First-principles data

Q: What does transition-state theory with Eckart tunneling on r2SCAN-D4//ωB97X-D3(BJ) give for the gas-phase protolysis SiH3N(CH3)2 + CH3C(O)OH → SiH2(N(CH3)2)(OC(CH3)(O)) + H2 (remark: the same calculation in ωB97M-V missed its lab check on rates)?
A: The log10(k$_{∞}$/cm³ molecule⁻¹ s⁻¹) at 100 °C is -23.3, the log10(k$_{∞}$/cm³ molecule⁻¹ s⁻¹) at 200 °C is -21.7, the log10(k$_{∞}$/cm³ molecule⁻¹ s⁻¹) at 300 °C is -20.7 and the log10(k$_{∞}$/cm³ molecule⁻¹ s⁻¹) at 400 °C is -19.9.

Q: What does transition-state theory with Eckart tunneling on r2SCAN-D4//ωB97X-D3(BJ) give for Ir(EtCp)(CO)2 + NH$_{2}$ → Ir(cyclo[C(CH$_{2}$CH$_{2}$)CHCHCHCH])(CO)$_{2}$ + NH$_{3}$ in the gas phase (remark: not checked against measurements)?
A: The log10(k$_{∞}$/cm³ molecule⁻¹ s⁻¹) at 100 °C is -14.8, the log10(k$_{∞}$/cm³ molecule⁻¹ s⁻¹) at 200 °C is -14.6, the log10(k$_{∞}$/cm³ molecule⁻¹ s⁻¹) at 300 °C is -14.4 and the log10(k$_{∞}$/cm³ molecule⁻¹ s⁻¹) at 400 °C is -14.3.

Task: estimate the transition-state theory with Eckart tunneling on ωB97M-V//ωB97X-D3(BJ) result for the gas-phase reaction Ru(OH)Cl$_{3}$ + H$_{2}$O → Ru(OH)$_{2}$Cl$_{2}$ + HCl (remark: this method missed its lab check on rates).
Answer: log10(k$_{∞}$/cm³ molecule⁻¹ s⁻¹) at 100 °C -14.4, log10(k$_{∞}$/cm³ molecule⁻¹ s⁻¹) at 200 °C -14.2, log10(k$_{∞}$/cm³ molecule⁻¹ s⁻¹) at 300 °C -14.1 and log10(k$_{∞}$/cm³ molecule⁻¹ s⁻¹) at 400 °C -14.0

Q: What does transition-state theory with Eckart tunneling on PBE0-D3(BJ)//ωB97X-D3(BJ) give for the gas-phase reaction Ru(C2H5)Cp(CO) + Si(NH2)(OSiH3)3 → RuH(NHSi(OSiH3)3)(C2H5)Cp(CO) (second reactant: a molecular model of an amino group on oxide; surface modeled: silicon oxynitride) (remark: not checked against measurements)?
A: The log10(k$_{∞}$/cm³ molecule⁻¹ s⁻¹) at 100 °C is -26.1, the log10(k$_{∞}$/cm³ molecule⁻¹ s⁻¹) at 200 °C is -24.3, the log10(k$_{∞}$/cm³ molecule⁻¹ s⁻¹) at 300 °C is -23.2 and the log10(k$_{∞}$/cm³ molecule⁻¹ s⁻¹) at 400 °C is -22.3.

Q: What does transition-state theory with Eckart tunneling on r2SCAN-D4//ωB97X-D3(BJ) give for the gas-phase protolysis TiHCpCl2 + H2 → TiH2CpCl + HCl (remark: the same calculation in ωB97M-V missed its lab check on rates)?
A: The log10(k$_{∞}$/cm³ molecule⁻¹ s⁻¹) at 100 °C is -36.5, the log10(k$_{∞}$/cm³ molecule⁻¹ s⁻¹) at 200 °C is -31.2, the log10(k$_{∞}$/cm³ molecule⁻¹ s⁻¹) at 300 °C is -27.7 and the log10(k$_{∞}$/cm³ molecule⁻¹ s⁻¹) at 400 °C is -25.3.

Q: What does transition-state theory with Eckart tunneling on PW6B95-D3(BJ)//ωB97X-D3(BJ) (ωB97X-V for some structures) give for the gas-phase oxidative addition Ru(cymene) + CH3OH → RuH(cymene)(CH3O) (cymene: p-cymene) (remark: the same calculation in ωB97M-V missed its lab check on rates; needs a change of spin, so may be far slower; another path, which needs no crossing of spins, may set the rate; may be far slower at low pressure)?
A: The base-10 logarithm of the bimolecular rate constant in cm³ molecule⁻¹ s⁻¹ for the singlet path at 100 °C in the high-pressure limit is -15.3, the base-10 logarithm of the bimolecular rate constant in cm³ molecule⁻¹ s⁻¹ for the singlet path at 200 °C in the high-pressure limit is -15.4, the base-10 logarithm of the bimolecular rate constant in cm³ molecule⁻¹ s⁻¹ for the singlet path at 300 °C in the high-pressure limit is -15.5 and the base-10 logarithm of the bimolecular rate constant in cm³ molecule⁻¹ s⁻¹ for the singlet path at 400 °C in the high-pressure limit is -15.5.

Task: estimate the transition-state theory with Eckart tunneling on PBE0-D3(BJ)//ωB97X-D3(BJ) result for the gas-phase oxidative addition IrH(PF3)3 + H2O → IrH2(OH)(PF3)3 (remark: the same calculation in ωB97M-V missed its lab check on rates; may be far slower at low pressure).
Answer: log10(k$_{∞}$/cm³ molecule⁻¹ s⁻¹) at 100 °C -27.4, log10(k$_{∞}$/cm³ molecule⁻¹ s⁻¹) at 200 °C -24.6, log10(k$_{∞}$/cm³ molecule⁻¹ s⁻¹) at 300 °C -22.7 and log10(k$_{∞}$/cm³ molecule⁻¹ s⁻¹) at 400 °C -21.3

Task: estimate the transition-state theory with Eckart tunneling on PW6B95-D3(BJ)//ωB97X-D3(BJ) result for the gas-phase reaction Al(C$_{2}$H$_{5}$)$_{3}$ + CH$_{3}$SH → Al(C$_{2}$H$_{5}$)$_{2}$(CH$_{3}$S) + C$_{2}$H$_{6}$ (remark: the same calculation in ωB97M-V missed its lab check on rates).
Answer: log10(k$_{∞}$/cm³ molecule⁻¹ s⁻¹) at 100 °C -15.5, log10(k$_{∞}$/cm³ molecule⁻¹ s⁻¹) at 200 °C -15.3, log10(k$_{∞}$/cm³ molecule⁻¹ s⁻¹) at 300 °C -15.2 and log10(k$_{∞}$/cm³ molecule⁻¹ s⁻¹) at 400 °C -15.1

Task: estimate the transition-state theory with Eckart tunneling on PBE0-D3(BJ)//ωB97X-D3(BJ) (ωB97X-V for some structures) result for the gas-phase silylation MoOF4 + SiHCl3 → MoO(SiCl3)F3 + HF (remark: not checked against measurements).
Answer: log10(k$_{∞}$/cm³ molecule⁻¹ s⁻¹) at 100 °C -40.0, log10(k$_{∞}$/cm³ molecule⁻¹ s⁻¹) at 200 °C -34.7, log10(k$_{∞}$/cm³ molecule⁻¹ s⁻¹) at 300 °C -31.2 and log10(k$_{∞}$/cm³ molecule⁻¹ s⁻¹) at 400 °C -28.7

Task: estimate the transition-state theory with Eckart tunneling on PW6B95-D3(BJ)//ωB97X-D3(BJ) result for the gas-phase oxidative addition Ru(Me-amd)2(CO) + SiH2Cl2 → Ru(Me-amd)2(SiH2Cl)Cl(CO) (Me-amd: N,N'-dimethylacetamidinate) (remark: the same calculation in ωB97M-V missed its lab check on rates; overstated, as the saddle lies below the reactants; may be far slower at low pressure; the pair may be trapped as a complex).
Answer: log10(k$_{∞}$/cm³ molecule⁻¹ s⁻¹) at 100 °C -15.6, log10(k$_{∞}$/cm³ molecule⁻¹ s⁻¹) at 200 °C -15.7, log10(k$_{∞}$/cm³ molecule⁻¹ s⁻¹) at 300 °C -15.8 and log10(k$_{∞}$/cm³ molecule⁻¹ s⁻¹) at 400 °C -15.8

Q: What does transition-state theory with Eckart tunneling on PW6B95-D3(BJ)//ωB97X-D3(BJ) give for the gas-phase reaction MoClF$_{5}$ + HCl → MoCl$_{2}$F$_{4}$ + HF (remark: the same calculation in ωB97M-V missed its lab check on rates)?
A: The log10(k$_{∞}$/cm³ molecule⁻¹ s⁻¹) at 100 °C is -26.0, the log10(k$_{∞}$/cm³ molecule⁻¹ s⁻¹) at 200 °C is -23.3, the log10(k$_{∞}$/cm³ molecule⁻¹ s⁻¹) at 300 °C is -21.5 and the log10(k$_{∞}$/cm³ molecule⁻¹ s⁻¹) at 400 °C is -20.3.

Task: estimate the transition-state theory with Eckart tunneling on CCSD(T)//ωB97X-D3(BJ) result for the gas-phase reaction SiCl(CH$_{3}$)$_{2}$(NH$_{2}$) + NH$_{3}$ → SiCl(CH$_{3}$)(NH$_{2}$)$_{2}$ + CH$_{4}$ (remark: the same calculation in ωB97M-V missed its lab check on rates).
Answer: log10(k$_{∞}$/cm³ molecule⁻¹ s⁻¹) at 100 °C -38.7, log10(k$_{∞}$/cm³ molecule⁻¹ s⁻¹) at 200 °C -33.6, log10(k$_{∞}$/cm³ molecule⁻¹ s⁻¹) at 300 °C -30.2 and log10(k$_{∞}$/cm³ molecule⁻¹ s⁻¹) at 400 °C -27.7